First-principles data

- ordered NiGe0.5Si0.5 (P21/m, No. 11), dilute-limit Hf incorporation: r²SCAN (remark: it replaces Si; with a chemical potential of -0.53 eV for the replaced atom) heat of solution from its element 0.10 eV
- RhAsS (Pca21, No. 29), (001) surface, terminated by S over Rh and, on the other side, terminated by As over Rh: r²SCAN mean surface energy 1.30 J/m², mean tensile surface stress averaged over directions 0.1 N/m